Cd1 Mg1 O6 Zn4 (#10) was studied in revPBE, where its theoretical VBM–CBM gap equals 0.77 eV.

ordered Zr₂AlSb₀.₅P₀.₅ (#6) (-1.5% (001) biaxial strain) was studied in PBEsol, where its theoretical VBM–CBM gap equals 0.00 eV.